Compound; Space group; Functional; Result
K3Ba2RuO6; C2/m; r2SCAN meta-GGA; "2p orbital population per O atom (occupied states) 5.2; occupied O 2p band center relative to the valence band maximum -2.10 eV"
Sc6AgAl3; P21/m; r2SCAN meta-GGA; "3d orbital population per Sc atom (occupied states) 1.9; barycentre of the filled part of the Sc 3d band referenced to the Fermi energy -1.36 eV; 4d orbital population per Ag atom (occupied states) 9.7; barycentre of the filled part of the Ag 4d band referenced to the Fermi energy -5.32 eV; 3p orbital population per Al atom (occupied states) 2.6; barycentre of the filled part of the Al 3p band referenced to the Fermi energy -2.23 eV"
Ni2RhPt; I-4m2; r2SCAN meta-GGA; "3d orbital population per Ni atom (occupied states) 8.7; barycentre of the filled part of the Ni 3d band referenced to the Fermi energy -2.10 eV; 4d orbital population per Rh atom (occupied states) 8.3; barycentre of the filled part of the Rh 4d band referenced to the Fermi energy -2.92 eV; 5d orbital population per Pt atom (occupied states) 9.0; barycentre of the filled part of the Pt 5d band referenced to the Fermi energy -3.91 eV"
Sc3InO2; Pmmn; r2SCAN meta-GGA; "2p orbital population per O atom (occupied states) 4.9; barycentre of the filled part of the O 2p band referenced to the Fermi energy -6.45 eV"
C12H10CdN2O8; P2/c; r2SCAN+rVV10; "2p orbital population per N atom (occupied states) 2.2; occupied N 2p band center relative to the valence band maximum -6.59 eV; 1s orbital population per H atom (occupied states) 0.5; occupied H 1s band center relative to the valence band maximum -6.44 eV; 4d orbital population per Cd atom (occupied states) 10; occupied Cd 4d band center relative to the valence band maximum -6.55 eV"
Rb2TbErTe4; P2/m; r2SCAN+rVV10; "4p orbital population per Rb atom (occupied states) 6.0; occupied Rb 4p band center relative to the valence band maximum -11.24 eV; 5d orbital population per Tb atom (occupied states) 1.8; 5d orbital population per Er atom (occupied states) 1.8; 5s orbital population per Te atom (occupied states) 1.7; occupied Te 5s band center relative to the valence band maximum -10.11 eV"
C16H16ClNO3; P21; r2SCAN+rVV10; "2p orbital population per N atom (occupied states) 3.5; occupied N 2p band center relative to the valence band maximum -3.62 eV; 3p orbital population per Cl atom (occupied states) 5.1; occupied Cl 3p band center relative to the valence band maximum -3.43 eV"
CsTlSnCl4; I4mm; r2SCAN+rVV10; "5p orbital population per Cs atom (occupied states) 6.0; occupied Cs 5p band center relative to the valence band maximum -8.72 eV; 6s orbital population per Tl atom (occupied states) 2.0; occupied Tl 6s band center relative to the valence band maximum -5.25 eV; 6p orbital population per Tl atom (occupied states) 0.6; 5s orbital population per Sn atom (occupied states) 1.9"
Mg2Ag4Ga5; Immm; r2SCAN meta-GGA; "4d orbital population per Ag atom (occupied states) 9.8; barycentre of the filled part of the Ag 4d band referenced to the Fermi energy -5.61 eV; 4s orbital population per Ga atom (occupied states) 1.3; barycentre of the filled part of the Ga 4s band referenced to the Fermi energy -6.45 eV; 4p orbital population per Ga atom (occupied states) 2.5; barycentre of the filled part of the Ga 4p band referenced to the Fermi energy -3.56 eV"
VCrInC; P-3m1; r2SCAN meta-GGA; "3d orbital population per V atom (occupied states) 3.9; barycentre of the filled part of the V 3d band referenced to the Fermi energy -2.46 eV; 3d orbital population per Cr atom (occupied states) 4.9; barycentre of the filled part of the Cr 3d band referenced to the Fermi energy -2.52 eV; 5s orbital population per In atom (occupied states) 1.1; barycentre of the filled part of the In 5s band referenced to the Fermi energy -5.95 eV"
La4Ir7Ge6; Im-3m; r2SCAN meta-GGA; "5d orbital population per La atom (occupied states) 2.2; barycentre of the filled part of the La 5d band referenced to the Fermi energy -3.51 eV; 4f orbital population per La atom (occupied states) 0.3; barycentre of the filled part of the La 4f band referenced to the Fermi energy -2.34 eV; 5d orbital population per Ir atom (occupied states) 8.0; barycentre of the filled part of the Ir 5d band referenced to the Fermi energy -2.88 eV"
CaZn2GaAl; I-4m2; r2SCAN meta-GGA; "3d orbital population per Zn atom (occupied states) 9.9; barycentre of the filled part of the Zn 3d band referenced to the Fermi energy -7.57 eV; 4s orbital population per Ga atom (occupied states) 1.3; barycentre of the filled part of the Ga 4s band referenced to the Fermi energy -6.35 eV; 4p orbital population per Ga atom (occupied states) 3.0; barycentre of the filled part of the Ga 4p band referenced to the Fermi energy -3.02 eV"
Y6PtIn2; P-62m; r2SCAN meta-GGA; "4d orbital population per Y atom (occupied states) 2.0; barycentre of the filled part of the Y 4d band referenced to the Fermi energy -1.48 eV; 5d orbital population per Pt atom (occupied states) 8.9; barycentre of the filled part of the Pt 5d band referenced to the Fermi energy -3.66 eV; 5s orbital population per In atom (occupied states) 1.2; barycentre of the filled part of the In 5s band referenced to the Fermi energy -5.51 eV"
Y4GeSb2Te; P2/m; r2SCAN+rVV10; "4d orbital population per Y atom (occupied states) 2.0; barycentre of the filled part of the Y 4d band referenced to the Fermi energy -2.53 eV; 4s orbital population per Ge atom (occupied states) 1.4; barycentre of the filled part of the Ge 4s band referenced to the Fermi energy -7.78 eV; 4p orbital population per Ge atom (occupied states) 3.3; barycentre of the filled part of the Ge 4p band referenced to the Fermi energy -1.36 eV"
Li2MnSnS4; Pna21; r2SCAN meta-GGA; "3d orbital population per Mn atom (occupied states) 5.3; occupied Mn 3d band center relative to the valence band maximum -2.12 eV; 5s orbital population per Sn atom (occupied states) 1.2; occupied Sn 5s band center relative to the valence band maximum -8.25 eV; 5p orbital population per Sn atom (occupied states) 2.0; 3p orbital population per S atom (occupied states) 5.0"
CaNi6As4; P-6m2; r2SCAN meta-GGA; "3d orbital population per Ni atom (occupied states) 8.9; barycentre of the filled part of the Ni 3d band referenced to the Fermi energy -2.19 eV; 4s orbital population per As atom (occupied states) 1.7; barycentre of the filled part of the As 4s band referenced to the Fermi energy -12.33 eV; 4p orbital population per As atom (occupied states) 3.9; barycentre of the filled part of the As 4p band referenced to the Fermi energy -4.76 eV"
Zr3Ag2In4; C2/m; r2SCAN meta-GGA; "4d orbital population per Zr atom (occupied states) 3.1; barycentre of the filled part of the Zr 4d band referenced to the Fermi energy -1.67 eV; 4d orbital population per Ag atom (occupied states) 9.7; barycentre of the filled part of the Ag 4d band referenced to the Fermi energy -5.34 eV; 5s orbital population per In atom (occupied states) 1.1; barycentre of the filled part of the In 5s band referenced to the Fermi energy -6.30 eV"
La3As2O; Pnma; r2SCAN+rVV10; "5d orbital population per La atom (occupied states) 1.8; barycentre of the filled part of the La 5d band referenced to the Fermi energy -3.18 eV; 4f orbital population per La atom (occupied states) 0.2; barycentre of the filled part of the La 4f band referenced to the Fermi energy -2.85 eV; 4s orbital population per As atom (occupied states) 1.5; barycentre of the filled part of the As 4s band referenced to the Fermi energy -10.58 eV"
Tl2Ba3SrCu2HgO10; I4mm; r2SCAN+U; "6s orbital population per Tl atom (occupied states) 1.0; occupied Tl 6s band center relative to the valence band maximum -6.84 eV; 6p orbital population per Tl atom (occupied states) 0.7; occupied Tl 6p band center relative to the valence band maximum -4.40 eV; 5p orbital population per Ba atom (occupied states) 5.9; occupied Ba 5p band center relative to the valence band maximum -11.63 eV"
Ce2U3O10; P-1; r2SCAN+U; "5f orbital population per U atom (occupied states) 2.6; barycentre of the filled part of the U 5f band referenced to the Fermi energy -1.86 eV; 2p orbital population per O atom (occupied states) 4.7; barycentre of the filled part of the O 2p band referenced to the Fermi energy -4.21 eV"
Ce2UN4; Pbam; r2SCAN meta-GGA; "5d orbital population per Ce atom (occupied states) 1.5; barycentre of the filled part of the Ce 5d band referenced to the Fermi energy -3.50 eV; 4f orbital population per Ce atom (occupied states) 1.1; barycentre of the filled part of the Ce 4f band referenced to the Fermi energy -0.86 eV; 6d orbital population per U atom (occupied states) 1.8; barycentre of the filled part of the U 6d band referenced to the Fermi energy -4.02 eV"
Zr2NbB6; P6/mmm; r2SCAN meta-GGA; "4d orbital population per Zr atom (occupied states) 3.0; barycentre of the filled part of the Zr 4d band referenced to the Fermi energy -3.99 eV; 4d orbital population per Nb atom (occupied states) 4.1; barycentre of the filled part of the Nb 4d band referenced to the Fermi energy -4.49 eV; 2p orbital population per B atom (occupied states) 2.5; barycentre of the filled part of the B 2p band referenced to the Fermi energy -5.42 eV"
Rb2Mn2USe6; C2/m; r2SCAN+rVV10; "4p orbital population per Rb atom (occupied states) 6.0; barycentre of the filled part of the Rb 4p band referenced to the Fermi energy -11.54 eV; 3d orbital population per Mn atom (occupied states) 5.3; barycentre of the filled part of the Mn 3d band referenced to the Fermi energy -3.30 eV; 6d orbital population per U atom (occupied states) 2.6; 5f orbital population per U atom (occupied states) 2.9"
K3Ac(PO4)2; P21/m; r2SCAN meta-GGA; "3p orbital population per K atom (occupied states) 6.0; occupied K 3p band center relative to the valence band maximum -11.59 eV; 6d orbital population per Ac atom (occupied states) 1.1; occupied Ac 6d band center relative to the valence band maximum -3.37 eV; 5f orbital population per Ac atom (occupied states) 0.4; occupied Ac 5f band center relative to the valence band maximum -2.59 eV"
Nb2VGe6; C222; r2SCAN meta-GGA; "4d orbital population per Nb atom (occupied states) 4.5; barycentre of the filled part of the Nb 4d band referenced to the Fermi energy -2.66 eV; 3d orbital population per V atom (occupied states) 4.0; barycentre of the filled part of the V 3d band referenced to the Fermi energy -1.73 eV; 4s orbital population per Ge atom (occupied states) 1.3; barycentre of the filled part of the Ge 4s band referenced to the Fermi energy -8.82 eV"
La4Zn; I4/mmm; r2SCAN meta-GGA; "5d orbital population per La atom (occupied states) 2.4; barycentre of the filled part of the La 5d band referenced to the Fermi energy -0.96 eV; 4f orbital population per La atom (occupied states) 0.1; barycentre of the filled part of the La 4f band referenced to the Fermi energy -0.65 eV; 3d orbital population per Zn atom (occupied states) 9.9; barycentre of the filled part of the Zn 3d band referenced to the Fermi energy -7.12 eV"
Sc3MnC3; Cmcm; r2SCAN meta-GGA; "3d orbital population per Sc atom (occupied states) 1.7; 3d orbital population per Mn atom (occupied states) 5.7; barycentre of the filled part of the Mn 3d band referenced to the Fermi energy -2.80 eV; 2p orbital population per C atom (occupied states) 3.4; barycentre of the filled part of the C 2p band referenced to the Fermi energy -2.86 eV"
La2CuAl7; P4mm; r2SCAN meta-GGA; "3p orbital population per Al atom (occupied states) 2.1; barycentre of the filled part of the Al 3p band referenced to the Fermi energy -3.33 eV"
Tl3Np3ZrS8; R-3m; r2SCAN+rVV10; "6s orbital population per Tl atom (occupied states) 1.9; occupied Tl 6s band center relative to the valence band maximum -5.39 eV; 6p orbital population per Tl atom (occupied states) 0.9; 6d orbital population per Np atom (occupied states) 2.0; 5f orbital population per Np atom (occupied states) 4.2; occupied Np 5f band center relative to the valence band maximum -0.90 eV"
Cs5AsP4S12; P42/m; r2SCAN+rVV10; "5p orbital population per Cs atom (occupied states) 6.0; occupied Cs 5p band center relative to the valence band maximum -7.65 eV; 4s orbital population per As atom (occupied states) 2.0; occupied As 4s band center relative to the valence band maximum -9.51 eV; 4p orbital population per As atom (occupied states) 2.5; 3p orbital population per P atom (occupied states) 2.9"
Sc4Co3Ni; P4/mmm; r2SCAN meta-GGA; "3d orbital population per Sc atom (occupied states) 2.0; barycentre of the filled part of the Sc 3d band referenced to the Fermi energy -1.83 eV; 3d orbital population per Co atom (occupied states) 7.9; barycentre of the filled part of the Co 3d band referenced to the Fermi energy -1.78 eV; 3d orbital population per Ni atom (occupied states) 8.8; barycentre of the filled part of the Ni 3d band referenced to the Fermi energy -2.25 eV"
MnTiN2; I41/amd; r2SCAN meta-GGA; "3d orbital population per Mn atom (occupied states) 5.3; barycentre of the filled part of the Mn 3d band referenced to the Fermi energy -3.65 eV; 3d orbital population per Ti atom (occupied states) 2.3; barycentre of the filled part of the Ti 3d band referenced to the Fermi energy -4.39 eV; 2p orbital population per N atom (occupied states) 4.3; barycentre of the filled part of the N 2p band referenced to the Fermi energy -5.17 eV"